DFT results

Task: estimate the r²SCAN result for FeIr4Zn2Sn [P4/mmm].
Answer: bulk modulus 235 GPa

Q: What does r²SCAN give for KBeP3O9 [No. 19]?
A: The bulk modulus is 36 GPa.